According to r2SCAN+rVV10, K2CuAuBr6 (space group I4/mmm) has an absolute value of the nuclear quadrupole coupling constant of copper of 24.5 MHz and a highest zero-field quadrupole resonance frequency of the Cu nuclei of 12.2 MHz.

According to r2SCAN+rVV10, HgIn2ICl (space group C2/m) has an absolute value of the nuclear quadrupole coupling constant of chlorine of 1.87 MHz and a highest zero-field quadrupole resonance frequency of the Cl nuclei of 0.936 MHz.

According to r2SCAN+U, KNiAsF6 (space group P3, #143) has an absolute value of the nuclear quadrupole coupling constant of nickel of 3.55 MHz, a highest zero-field quadrupole resonance frequency of the Ni nuclei of 1.77 MHz, a principal EFG component Vzz at the As site of -10.8 ×10²¹ V/m², an arsenic electric field gradient (EFG) asymmetry parameter of 0.00, an absolute value of the nuclear quadrupole coupling constant of arsenic of 81.1 MHz and a highest zero-field quadrupole resonance frequency of the As nuclei of 40.5 MHz.

At the r2SCAN+U+rVV10 level, NpVI6 (space group P-31m, #162) shows an absolute value of the nuclear quadrupole coupling constant of iodine of 386 MHz and a highest zero-field quadrupole resonance frequency of the I nuclei of 111 MHz.

According to r²SCAN, HfZrBi (space group Pnma) has an absolute value of the nuclear quadrupole coupling constant of zirconium of 28.5 MHz, a highest zero-field quadrupole resonance frequency of the Zr nuclei of 7.55 MHz, a principal EFG component Vzz at the Bi site of 12.6 ×10²¹ V/m², a bismuth electric field gradient (EFG) asymmetry parameter of 0.74, an absolute value of the nuclear quadrupole coupling constant of bismuth of 129 MHz and a highest zero-field quadrupole resonance frequency of the Bi nuclei of 20.5 MHz.

According to r²SCAN, Co2Pd6Cu (space group Fmmm, #69) has an absolute value of the nuclear quadrupole coupling constant of copper of 5.91 MHz and a highest zero-field quadrupole resonance frequency of the Cu nuclei of 3.21 MHz.

At the r2SCAN+rVV10 level, C14H18Br2N2S2 (space group P-1, #2) shows an absolute value of the nuclear quadrupole coupling constant of sulfur of 27.4 MHz, a highest zero-field quadrupole resonance frequency of the S nuclei of 14.5 MHz, a principal EFG component Vzz at the Br site of 80.5 ×10²¹ V/m², a bromine electric field gradient (EFG) asymmetry parameter of 0.04, an absolute value of the nuclear quadrupole coupling constant of bromine of 601 MHz and a highest zero-field quadrupole resonance frequency of the Br nuclei of 301 MHz.

At the r²SCAN level, La2Ir4CuGe3 (space group P-4m2, #115) shows an absolute value of the nuclear quadrupole coupling constant of copper of 6.77 MHz and a highest zero-field quadrupole resonance frequency of the Cu nuclei of 3.39 MHz.

At the r²SCAN level, VMn2Ni9 (space group P4/mmm, #123) shows an absolute value of the nuclear quadrupole coupling constant of manganese of 1.39 MHz and a highest zero-field quadrupole resonance frequency of the Mn nuclei of 0.416 MHz.

At the r²SCAN level, Cs2MnRhH6 (space group P-3m1, #164) shows an absolute value of the nuclear quadrupole coupling constant of hydrogen of 0.043 MHz and a highest zero-field quadrupole resonance frequency of the H nuclei of 0.039 MHz.

At the r2SCAN+U level, Ca2CoPoO6 (space group P2_1/c, #14) shows an absolute value of the nuclear quadrupole coupling constant of cobalt of 89.2 MHz, a highest zero-field quadrupole resonance frequency of the Co nuclei of 18.9 MHz, a principal EFG component Vzz at the Po site of -4.46 ×10²¹ V/m² and a polonium electric field gradient (EFG) asymmetry parameter of 0.30.

According to r2SCAN+rVV10, Sr2HfSe4 (space group Pbam, #55) has an absolute value of the nuclear quadrupole coupling constant of hafnium of 1683 MHz and a highest zero-field quadrupole resonance frequency of the Hf nuclei of 357 MHz.

At the r2SCAN+rVV10 level, CdSnAsP (space group Cc, #9) shows an absolute value of the nuclear quadrupole coupling constant of arsenic of 119 MHz, a highest zero-field quadrupole resonance frequency of the As nuclei of 63.6 MHz, a principal EFG component Vzz at the P site of -5.84 ×10²¹ V/m² and a phosphorus electric field gradient (EFG) asymmetry parameter of 0.82.

According to r²SCAN, Ag5ZnAl2 (space group Pbam, #55) has an absolute value of the nuclear quadrupole coupling constant of aluminum of 1.34 MHz and a highest zero-field quadrupole resonance frequency of the Al nuclei of 0.377 MHz.

According to r2SCAN+U, GdCrTeO6 (space group P-31c, #163) has an absolute value of the nuclear quadrupole coupling constant of chromium of 3.34 MHz, a highest zero-field quadrupole resonance frequency of the Cr nuclei of 1.67 MHz, a principal EFG component Vzz at the Te site of 3.05 ×10²¹ V/m², a tellurium electric field gradient (EFG) asymmetry parameter of 0.04, a principal EFG component Vzz at the O site of 9.67 ×10²¹ V/m² and an oxygen electric field gradient (EFG) asymmetry parameter of 0.68.

According to r²SCAN, LaCoPdAs2 (space group P4/nmm, #129) has an absolute value of the nuclear quadrupole coupling constant of cobalt of 44.6 MHz and a highest zero-field quadrupole resonance frequency of the Co nuclei of 9.56 MHz.